Simulation summary

Ba2ZnSbSe5 [Cmc21] by r2SCAN+rVV10 -> electrons per atom (filled shells, Ba 5p) 6.0, band centre from the Fermi level (filled shells, Ba 5p) -12.39 eV, electrons per atom (filled shells, Zn 3d) 10, band centre from the Fermi level (filled shells, Zn 3d) -6.36 eV, electrons per atom (filled shells, Sb 5s) 1.8, band centre from the Fermi level (filled shells, Sb 5s) -9.04 eV
In3VO7 [Cmcm] by r2SCAN -> electrons per atom (filled shells, In 5s) 0.6, band centre from the valence band top (filled shells, In 5s) -4.63 eV, electrons per atom (filled shells, In 5p) 0.7, band centre from the valence band top (filled shells, In 5p) -2.96 eV, electrons per atom (filled shells, V 3d) 2.8, band centre from the valence band top (filled shells, V 3d) -3.85 eV
LiTlSiF6 [P312] by r2SCAN -> electrons per atom (filled shells, Tl 6s) 1.9, band centre from the valence band top (filled shells, Tl 6s) -1.19 eV, electrons per atom (filled shells, Tl 6p) 0.3, band centre from the valence band top (filled shells, Tl 6p) -3.45 eV, electrons per atom (filled shells, Si 3p) 0.7, band centre from the valence band top (filled shells, Si 3p) -5.21 eV
C12H12ClFN2O3 [P-1] by r2SCAN+rVV10 -> electrons per atom (filled shells, N 2p) 3.2, band centre from the valence band top (filled shells, N 2p) -5.88 eV, electrons per atom (filled shells, Cl 3p) 5.1, band centre from the valence band top (filled shells, Cl 3p) -2.97 eV, electrons per atom (filled shells, F 2p) 5.2, band centre from the valence band top (filled shells, F 2p) -6.42 eV
Cs3Er2Br9 [R-3c] by r2SCAN+rVV10 -> electrons per atom (filled shells, Cs 5p) 6.0, band centre from the valence band top (filled shells, Cs 5p) -6.53 eV, electrons per atom (filled shells, Er 5d) 1.8, electrons per atom (filled shells, Br 4p) 5.5, band centre from the valence band top (filled shells, Br 4p) -1.20 eV
Pr6Fe13Hg [I4/mcm] by r2SCAN -> electrons per atom (filled shells, Pr 5d) 2.4, band centre from the Fermi level (filled shells, Pr 5d) -1.36 eV, electrons per atom (filled shells, Fe 3d) 6.7, band centre from the Fermi level (filled shells, Fe 3d) -2.50 eV, electrons per atom (filled shells, Hg 5d) 9.8, band centre from the Fermi level (filled shells, Hg 5d) -7.43 eV
Ca3SbTe [Cmce] by r2SCAN+rVV10 -> electrons per atom (filled shells, Sb 5s) 1.8, band centre from the valence band top (filled shells, Sb 5s) -9.27 eV, electrons per atom (filled shells, Sb 5p) 4.9, band centre from the valence band top (filled shells, Sb 5p) -2.29 eV, electrons per atom (filled shells, Te 5s) 1.9, band centre from the valence band top (filled shells, Te 5s) -12.20 eV
TbAgPb [P63mc] by r2SCAN -> electrons per atom (filled shells, Pb 6p) 3.3, band centre from the Fermi level (filled shells, Pb 6p) -2.55 eV
SnPO3F [P21/c] by r2SCAN+rVV10 -> electrons per atom (filled shells, O 2p) 5.0, band centre from the valence band top (filled shells, O 2p) -3.90 eV, electrons per atom (filled shells, F 2p) 5.5, band centre from the valence band top (filled shells, F 2p) -6.13 eV
CuAuGa2Se4 [I-42m] by r2SCAN -> electrons per atom (filled shells, Ga 4p) 1.7, electrons per atom (filled shells, Se 4p) 4.6, band centre from the Fermi level (filled shells, Se 4p) -3.99 eV
C32H30Mn2N2O10 [P-1] by r2SCAN+rVV10 -> electrons per atom (filled shells, C 2p) 2.6, band centre from the valence band top (filled shells, C 2p) -6.11 eV, electrons per atom (filled shells, O 2p) 4.8, band centre from the valence band top (filled shells, O 2p) -5.01 eV
La2ZnMnO6 [R-3] by r2SCAN+U -> electrons per atom (filled shells, Mn 3d) 4.8, band centre from the valence band top (filled shells, Mn 3d) -3.59 eV, electrons per atom (filled shells, O 2p) 4.9, band centre from the valence band top (filled shells, O 2p) -2.22 eV
Y2IrZn16 [R3m] by r2SCAN -> electrons per atom (filled shells, Y 4d) 2.9, band centre from the Fermi level (filled shells, Y 4d) -2.15 eV, electrons per atom (filled shells, Ir 5d) 8.6, band centre from the Fermi level (filled shells, Ir 5d) -2.49 eV, electrons per atom (filled shells, Zn 3d) 10, band centre from the Fermi level (filled shells, Zn 3d) -7.72 eV
YbRh3B2 [P6/mmm] by r2SCAN -> electrons per atom (filled shells, B 2p) 2.3, band centre from the Fermi level (filled shells, B 2p) -4.67 eV
Cu12GeSi3 [P4/mmm] by r2SCAN -> electrons per atom (filled shells, Cu 3d) 9.7, band centre from the Fermi level (filled shells, Cu 3d) -3.65 eV, electrons per atom (filled shells, Ge 4s) 1.6, band centre from the Fermi level (filled shells, Ge 4s) -9.12 eV, electrons per atom (filled shells, Ge 4p) 3.4, band centre from the Fermi level (filled shells, Ge 4p) -4.32 eV
Na2CaZnAs2 [Pmc21] by r2SCAN -> electrons per atom (filled shells, Zn 3d) 10, band centre from the valence band top (filled shells, Zn 3d) -7.06 eV, electrons per atom (filled shells, As 4s) 1.8, band centre from the valence band top (filled shells, As 4s) -10.23 eV, electrons per atom (filled shells, As 4p) 4.8, band centre from the valence band top (filled shells, As 4p) -1.85 eV